First-principles data

wet-etch step in which aqueous HF2⁻ and NH4⁺ together break the Sn-O bond of the SnO2 model Sn(OH)3-OSn(OH)3, with 3 extra waters treated explicitly, 1 mol L⁻¹ preassembled etchant, metal first coordinates the incoming group
functional: PBE0-D3(BJ)/SMD//B3LYP-D4
remark: this method missed its lab check; includes the metal's uptake of water; the metal may hold too few waters; forms with a further bridge, which can be much lower, were left out
Gibbs energy of the product complex relative to the separated reactants (25 °C): -102.2 kJ/mol

rupture of the Si–N linkage upon H2PO4⁻ attack on Si(NH2)(OH)2–NH2 (a molecular model of silicon nitride) in aqueous media, 3 additional explicit water molecules, 1 M etchant, associative mechanism
functional: PBE0-D3(BJ)/SMD//B3LYP-D4
remark: this method missed its lab check
Gibbs energy of the product complex relative to the separated reactants (25 °C): -71.2 kJ/mol

H3PO4-mediated Ge–O bond scission in the GeO2 model cluster Ge(OGeH3)2(OH)-OGeH3 in water, 3 additional explicit water molecules, 1 M etchant, associative mechanism
functional: ωB97M-V/C-PCM//B3LYP-D4
remark: this method missed its lab check
Gibbs energy of the product complex relative to the separated reactants (25 °C): 17.2 kJ/mol

the aqueous cleavage of the Si-Ge bond of Si(OH)2F-GeH3 (a cluster model of SiGe) by F⁻, 3 further explicit waters, etchant at 1 mol/L, associative path
functional: PBE0-D3(BJ)/SMD//B3LYP-D4
remark: this method missed its lab check
Gibbs energy of the product complex relative to the separated reactants (25 °C): -75.3 kJ/mol

reaction SiH2(SiH3)-SiH3 + OH⁻ (Si-Si cleavage, aqueous, Si cluster model), 4 additional explicit water molecules, 1 M etchant, associative mechanism
functional: ωB97M-V/C-PCM//B3LYP-D4
remark: this method missed its lab check
Gibbs energy of the product complex relative to the separated reactants (25 °C): -69.0 kJ/mol

joint attack of HF and H3O⁺ on SiF3-OTi(OH)3 (a cluster representing titanium silicate) that breaks the Si–O bond in water, 3 more waters included explicitly, 1 mol dm⁻³ etchant with its components already associated, proceeds associatively
functional: ωB97M-V/C-PCM//B3LYP-D4
remark: this method missed its lab check; includes the metal's uptake of water; the metal may hold too few waters; forms with a further bridge, which can be much lower, were left out
Gibbs energy of the product complex relative to the separated reactants (25 °C): -21.4 kJ/mol

Hf-O bond breaking by HF2⁻(aq) in HfO2 modeled as a Hf(OH)3-OHf(OH)3 cluster, with 3 extra explicit water molecules and 1 M etchant, route where the new group first attaches to the metal
functional: PBE0-D3(BJ)/SMD//B3LYP-D4
remark: this method missed its lab check; includes the metal's uptake of water; the metal may hold too few waters; forms with a further bridge, which can be much lower, were left out
Gibbs energy of the product complex relative to the separated reactants (25 °C): -131.4 kJ/mol

hydrolysis of the Ge-Ge bond in GeF3-GeH3 (a cluster model of germanium) in aqueous solution, +3 explicit H2O, pure H2O, associative
functional: ωB97M-V/SMD//B3LYP-D4
remark: this method missed its lab check
Gibbs energy of the product complex relative to the separated reactants (25 °C): 20.3 kJ/mol

the aqueous cleavage of the Ga-As bond of Ga(OH)2(H2O)-AsH2 (a cluster model of GaAs) by H2SO4, 3 further explicit waters, etchant at 1 mol/L, its parts already together, a path on which the metal first binds the new group
functional: LC-ωPBE-D3(BJ)/SMD//B3LYP-D4
remark: this method missed its lab check; includes the metal's uptake of water; the metal may hold too few waters
Gibbs energy of the product complex relative to the separated reactants (25 °C): -48.0 kJ/mol

the aqueous cleavage of the Zr-O bond of Zr(OH)3-OZr(OH)3 (a cluster model of ZrO2) by HF2⁻ with NH4⁺, 3 further explicit waters, etchant at 1 mol/L, its parts already together, a path on which the metal first binds the new group
functional: PBE0-D3(BJ)/SMD//B3LYP-D4
remark: this method missed its lab check; includes the metal's uptake of water; the metal may hold too few waters; forms with a further bridge, which can be much lower, were left out
Gibbs energy of the product complex relative to the separated reactants (25 °C): -101.8 kJ/mol

Ge-O bond breaking by OH⁻(aq) in GeO modeled as a Ge(OH)-OGeOH cluster, 3 additional explicit water molecules, 1 M etchant, associative mechanism
functional: PBE0-D3(BJ)/SMD//B3LYP-D4
remark: this method missed its lab check
Gibbs energy of the product complex relative to the separated reactants (25 °C): -47.2 kJ/mol

reaction in which aqueous H2O2 retains its O–O bond while splitting the Mo–N bond of a MoO2(OH)-NHMoO2OH cluster mimicking an oxidized molybdenum nitride surface, with 3 extra explicit water molecules and 1 M etchant, route where the new group first attaches to the metal
functional: ωB97M-V/SMD//B3LYP-D4
remark: this method missed its lab check; includes the metal's uptake of water; the metal may hold too few waters; forms with a further bridge, which can be much lower, were left out
Gibbs energy of the product complex relative to the separated reactants (25 °C): -92.8 kJ/mol